## clean diamond C(100)(2×1), symmetric-dimer reconstruction, surface C atom (bonded to 3 C, and to C of the adsorbate; level with the adsorbate-free surface's top heavy atom) beside reacted acetic acid (split into C2H3O2 (on C) and H (on C)), coverage 0.99 per nm²
r2SCAN ΔSCF on r2SCAN+rVV10 geometries results
remark: other products may be lower
binding energy Eb of the carbon 1s level with respect to the vacuum level of the surface without adsorbates (calibrated to one measured line): 290.38 eV
EB(C 1s) − EB(substrate C 1s): -0.57 eV
C 1s CLS in the initial-state approximation, relative to the substrate peak: -0.69 eV
core-hole screening contribution to the C 1s BE shift relative to the substrate signal: 0.12 eV

## Si–N bond-breaking reaction between HF2⁻ and a cluster mimicking silicon nitride (Si(NHSiH3)F2-NHSiH3) under aqueous conditions, 3 further explicit waters, etchant at 1 mol/L, associative path
ωB97M-V/SMD//B3LYP-D4 results
remark: this method missed its lab check
free energy of adduct intermediate IM3 with respect to the isolated reactants at 25 °C: -0.5 kJ mol⁻¹

## CF2O* → CFO* + F* on Pt(111)
rev-vdW-DF2 results
remark: this method missed its lab check
barrier height from the adsorbed reactant to the transition state: 0.32 eV
TS energy vs. gas-phase reactant: 0.12 eV

## non-crystalline In-Ga oxide of metal composition In:Ga = 2:1, O atom (bonded to 1 In and 2 Ga; to 2 In and 2 Ga without the defect; 3.16 Å from the defect) at two interstitial H from a split H2 (charge 0; as one H on metal and a hydroxyl; the metals nearest to either H are In at 1.7 Å, Ga at 2.5 Å, In at 2.7 Å, In at 2.8 Å and In at 3.0 Å)
LAK on r2SCAN geometries results
remark: such values missed their lab check; a learned potential made the glass
¹⁷O quadrupole coupling C_Q (eQV_zz/h): 4.81 MHz

## outward Cl diffusion step at the NiAl(110) surface terminated by Al and Ni, 1.4 Cl atoms/nm², from its most stable site 2.15 to 4.3 Å deep to that on the surface
rev-vdW-DF2 results
remark: not checked against measurements; the saddle leads to a state with a displaced host atom; not the effective barrier, as the route passes a lower minimum that would trap the atom
saddle-point energy relative to the initial site, ZPE not included: 0.10 eV

## clean Al(111) + 4.8 H/nm², recoil ejection of AlH from the surface, kick along the outward normal to the group AlH as a whole, which has 3 Al-Al and 2 Al-H bonds to the surface and whose Al lies 1.49 Å below the highest atom, 0.83 nm² cell at 0 K
r2SCAN results
remark: this method missed its lab check on differences between elements' cohesive energies
unrelaxed binding energy of AlH (cost of removal as a neutral unit, all atoms fixed): 3.84 eV

## hexagonal silicon carbide (space group P63mc), Ge on Si's site at the C core of the basal 30° Shockley partial, 4H polytype, Burgers vector 1/3⟨1-100⟩, line along ⟨11-20⟩, glide plane (0001), core structure: glide set, with its core atoms paired along the line, one defect per 12.3 Å of line
r2SCAN results
remark: not checked against measurements
charge transition level ε(0/-1) at the dislocation core, relative to the bulk VBM: 1.74 eV

## zinc-blende indium(III) phosphide (space group F-43m), Si_In-Cd_In, charge 0, Cs symmetry, local vibrational mode: the 2nd highest of 8 found about its light atoms
RPBE at r2SCAN's lattice results
remark: further local modes may be missing
ω_harm (64-site cell, 1 k-point): 412 cm⁻¹

## reaction Si2H6* → 2 SiH3* on Ni-terminated δ-Ni2Si(100) (axes b < a < c) precovered with 2.9 CH2CHCH2 per nm², 1.05 nm² cell
rev-vdW-DF2 results
remark: this method missed its lab check on clean surfaces' barriers; the layer rearranges into a higher form than its reference, and a lower one may exist; the clean surface was searched harder than the layer; only an estimate, as no saddle converged
change in apparent activation energy relative to the clean surface, both measured from the gas phase: 1.17 eV

## Si dangling bond (backed by three Si) with added F near the interface of HfO2/SiO2 on Si(001) (model 2), 0.8 Å into the Si from interface 1, the upper (001) face of Si against SiO2
HSE06 results
remark: one site in one model; the site was built around H, so may be tight; a lower structure may be missing; not checked against measurements
ΔE_rxn for passivation (ref. molecular F2, EF at Si midgap, neg. = exothermic): -4.92 eV
defect passivation energy with HF as the reactant and 1/2 H2 as the byproduct (Fermi energy at the center of the silicon bandgap, negative if exothermic): -2.01 eV

## clean Ti(0001), O atom (in C4MoO4; bonded to C) of reacted Mo(CO)6 (split into C4MoO4 (on Ti), C (on Ti), O (on Ti) and CO (on Ti)), coverage 0.84 per nm²
RPBE ΔSCF on r2SCAN+rVV10 geometries results
remark: not checked against measurements; other products may be lower; a charge-transfer final state, so the main line may lie higher
O 1s XPS chemical shift (work function of the adsorbate-free surface added) from O bound to C in gas-phase molybdenum hexacarbonyl: -3.31 eV

## α-quartz silicon dioxide (space group P3221), Li_i-Sn_Si, charge 0, spin 1/2, about C1 symmetry, nucleus: O with 1 Si at 1.60 Å, 1 Li at 1.86 Å and 1 Sn at 2.07 Å, 2.07 Å from the atom with the most spin
DD-PBE0 on HSE06 geometries results
isotropic ¹⁷O hyperfine constant A_iso: -8.45 MHz
¹⁷O dipolar hyperfine coupling T (A∥ = a_iso + 2T): -1.15 MHz
CQ(¹⁷O): -4.77 MHz
net unpaired spin inside the atomic Voronoi polyhedron: 0.004 electrons